formula & space group & system & method & remark & result \\
\hline
Nb$_5$TaAs$_2$P$_4$ & P1, no. 1 & Ti$_\text{Ta}$ center, substitution level 1/4 & r2SCAN+rVV10+SOC & doubtful: it includes the strain energy of another functional's geometry & substitutional energy -0.27 eV \\
Hf3Zr5Au8In4 & Amm2 & - & r2SCAN+rVV10 & - & DOS within ~0.4 eV of E$_F$ 0.527 states/eV per atom; mixing enthalpy with respect to P42/mnm Hf$_2$Au$_2$In and P42/mnm Zr$_2$Au$_2$In 1.163 meV atom⁻¹ \\
Sc$_2$Y$_3$Sb$_3$ & P6$_3$/mcm, no. 193 & La$_\text{Y}$ center, La doping level: 5.56% & OFR2 & - & DOS within ~0.4 eV of E$_F$ 0.820 states/eV per atom \\
YCu4As2 & P42/mnm & (100) surface, 11.0 Å film & N12 & doubtful: it includes the strain energy of another functional's geometry & specific surface energy 1.18 J/m² \\
ZnPtRhSc & F$\bar{4}$3m, no. 216 & (110) face, 6.6 Å thick & PET-MAD-S 1.6 (machine-learned potential) & - & specific surface energy 1.59 J/m² \\
MnCo2Al & - & (110) film, about 10 Å thick, with Sn for the outermost Al & LDA & - & workfunction 4.66 eV \\
NiSn$_2$F$_6$ & P$\bar{3}$, no. 147 & (10$\bar{1}$0) face, 20.3 Å thick & HSE06 & - & specific surface energy -0.09 J/m² \\
Cu$_4$YP$_2$ & P4$_2$/mnm, no. 136 & (001) face, 3.7 Å thick & HSE06 & - & DOS within ~0.2 eV of E$_F$ 0.407 states/eV per atom \\
Al$_3$Ga$_2$Zn$_2$ & C2/m, no. 12 & (100) face, 5.7 Å thick & HSE06 & doubtful: it includes the strain energy of another functional's geometry & specific surface energy 0.75 J/m² \\
ZrHfSi$_4$C$_6$ & Cm, no. 8 & - & r2SCAN & - & formation enthalpy -0.20 eV atom⁻¹ \\
Zn$_6$CdPbSe$_8$ & P$\bar{4}$2m, no. 111 & Va$_\text{Se}^{0}$ center (4-fold site), 32-atom simulation cell, with respect to the elemental phases & r2SCAN & - & formation energy 3.10 eV \\
Ge2STe & P21/m & - & HSE06 & - & mean atomic volume 24.8 Å3/atom \\
GaAlNi$_8$Fe$_6$ & Cmmm, no. 65 & - & PBEsol & - & ρ 8.523 g/cc; nearest-neighbor distance averaged over all atoms 2.468 angstrom; lattice parameter a 5.001 angstrom; lattice constant b 14.04 angstrom; c lattice constant 5.002 angstrom; average nearest-neighbor distance around Ga (CN = 12) 2.503 angstrom \\
Al$_5$In$_2$P$_3$As$_4$ & R3m, no. 160 & Si$_\text{P}$ center (next to 4 Al), substitution level 1/9 & r2SCAN+D3(BJ)-ATM & doubtful & net spin magnetic moment per cell 1 Bohr magnetons \\
BiZr$_2$Sc$_2$As & I4mm, no. 107 & Zr$_\text{Sc}^{0}$ center (9-fold site), 30-atom simulation cell, with respect to the elemental phases & PBEsol & - & formation energy 0.16 eV \\
TiRhCo2 & P4/mmm & neutral Ti vacancy, 32-atom cell & rev-vdW-DF2 & - & DOS within ~0.4 eV of E$_F$ 1.417 states/eV per atom; spin polarization near E$_F$ -12.03 %; net spin magnetic moment per cell 5.138 Bohr magnetons; maximum local spin moment 0.493 Bohr magnetons \\